NaAg2TaSe4 (space group I-42m) by r²SCAN+rVV10 → calculated Eg 1.82 eV
Na2B3N3S (space group P321) by DFT-HSE06 → calculated Eg 3.18 eV
CaSnS3 (space group C2/c) by DFT-HSE06 → calculated Eg 2.41 eV [measured: CaSnS3 (orthorhombic, Pnma): band gap = 1.72 eV (film)]
RbCu4S4 (space group P-3m1) by DFT-PBE → calculated Eg 0.00 eV